| crystal | case | functional | remark | initial-state Hf 4f binding-energy shift from the perfect crystal (one atom 4.0 Å from the defect's centre) [eV] |
|---|---|---|---|---|
| baddeleyite-type HfO2 | Au substitutional on Hf (AuHf), charge state -1 | r²SCAN | such values missed their lab check, which had only other elements | -0.56 |